We ran LAK on Mg3Zn3S2Se3Te (space group Pm) (remark: doubtful: it includes the strain energy of another functional's geometry) and found that its ΔH<sub>mix</sub> relative to Zn<sub>6</sub>S<sub>2</sub>Se<sub>3</sub>Te (Pm) and Mg<sub>6</sub>S<sub>2</sub>Se<sub>3</sub>Te (Pm) is 8.634 meV atom⁻¹.